When the 119Sn Mössbauer spectrum of monoclinic In₂Sn₂Te₅ (space group C2/m) is calculated with r²SCAN+rVV10, the tin isomer shift referenced to SnO₂ or CaSnO₃ is 3.46 mm/s, the electric quadrupole splitting at the tin nucleus is -0.20 mm/s, the electric field gradient V_zz at Sn is 2.42 ×10²¹ V/m² and the η_Q(Sn) is 0.34.
When Sc6CoAl3 (space group P21/m) is calculated with r2SCAN, the average Bader charge of Sc is 1.24 e, the average Bader charge of Co is -2.33 e and the average Bader charge of Al is -1.69 e.